Computed values

- monoclinic K2Li2MgZnTe4 [Cm]: vdW-DF-C09 mean atomic volume 29.9 Å3/atom
- YNaOS [R-3m]: SevenNet-l3i5 (machine-learned potential) mean atomic volume 18.2 Å3/atom
- SnGe2Si2 [R3m]: optB86b-vdW (remark: doubtful: it includes the strain energy of another functional's geometry) formation energy from the elements 0.11 eV per atom
- BaCu2GeS3Se [P1]: DFT (r2SCAN) formation energy from the elements -0.91 eV per atom
- tetragonal NaLiHgSiSe4 [I-4]: r2SCAN+D3(BJ)-ATM formation energy from the elements -0.79 eV per atom
- ScInCdSe3 [Cmcm]: TM harmonic mean of the directional hole effective masses 0.783 m_e
- rhombohedral Mg4SnS4Te [R3m]: DFT-PBEsol Debye temperature (elastic) 385.3 K
- tetragonal Ag2ZnSnTe4 [I-4], (001)-plane biaxial strain: +0.75%: SOGGA mean atomic volume 30.9 Å3/atom
- monoclinic Ga3AlNAs3 [Pm]: DFT (LDA) (remark: without LO-TO splitting) maximum zone-center phonon frequency (no LO-TO splitting) 523 cm^-1
- orthorhombic Sc3Rh3Fe2CoCd3 [Imm2]: DFT (r2SCAN) (remark: doubtful: it relaxed to a cell whose proportions differ from the given one's by over 8%) net magnetization 0.45 μ_B/atom
- orthorhombic GaBPSb [I212121]: DFT (LDA) lowest ω_opt(Γ) (< 0 if imaginary) 93.10 cm^-1
- tetragonal MoAgPt [I4mm], fixed MoRhPt cell: DFT-PBEsol (remark: doubtful) unscreened plasma frequency along c 4.676 eV